{"compound": "Mo", "space_group": "Im-3m", "system": "cleavage through a sheet of Fe on Mo sites in the (100) plane, 2.52 Fe per nm² or 1 per 4 primitive cells of the plane, neutral cell, cut between atomic planes 1.58 Å apart", "method": "r²SCAN", "remark": "r2SCAN probably overstates the clean faces' magnetism", "cohesive stress at a rigid separation of 0.25 Å [GPa]": 29.0, "cohesive stress at a rigid separation of 0.45 Å [GPa]": 39.1, "cohesive stress at a rigid separation of 0.65 Å [GPa]": 41.3, "cohesive stress at a rigid separation of 0.9 Å [GPa]": 38.6, "cohesive stress at a rigid separation of 1.4 Å [GPa]": 27.1}
{"compound": "RuO₂", "space_group": "#136", "system": "(101) cleavage, rutile phase, oxygen termination on both faces, cut through a 0.99 Å interlayer gap", "method": "r²SCAN", "remark": "alternating moments, which are left out, would lower it", "cohesive stress at a rigid separation of 0.15 Å [GPa]": 28.1, "cohesive stress at a rigid separation of 0.3 Å [GPa]": 37.6, "cohesive stress at a rigid separation of 0.37 Å [GPa]": 38.3, "cohesive stress at a rigid separation of 0.45 Å [GPa]": 37.3, "cohesive stress at a rigid separation of 0.6 Å [GPa]": 32.9, "cohesive stress at a rigid separation of 0.8 Å [GPa]": 25.1}
{"compound": "Ir", "space_group": "Fm-3m", "system": "cleavage through a sheet of Y on Ir sites in the (111) plane, 3.91 Y per nm² or 1 per 4 primitive cells of the plane, neutral cell, cut between atomic planes 2.22 Å apart", "method": "r²SCAN", "cohesive stress at a rigid separation of 0.25 Å [GPa]": 30.9, "cohesive stress at a rigid separation of 0.45 Å [GPa]": 36.4, "cohesive stress at a rigid separation of 0.65 Å [GPa]": 34.3, "cohesive stress at a rigid separation of 0.9 Å [GPa]": 27.9, "cohesive stress at a rigid separation of 1.4 Å [GPa]": 15.0, "cohesive stress at a rigid separation of 2.2 Å [GPa]": 4.60}
{"compound": "HfO2", "space_group": "P21/c", "system": "cleavage through a sheet of interstitial H in the (-111) plane, baddeleyite structure, axes a < b < c, β = 100°, 4.57 H per nm² or 2 per primitive cell of the plane, neutral cell, cut between atomic planes 0.67 Å apart, with O outermost on both sides", "method": "r²SCAN", "cohesive stress at a rigid separation of 0.25 Å [GPa]": 23.3, "cohesive stress at a rigid separation of 0.39 Å [GPa]": 25.5, "cohesive stress at a rigid separation of 0.45 Å [GPa]": 25.4, "cohesive stress at a rigid separation of 0.65 Å [GPa]": 22.5, "cohesive stress at a rigid separation of 0.9 Å [GPa]": 17.2, "cohesive stress at a rigid separation of 1.4 Å [GPa]": 8.94}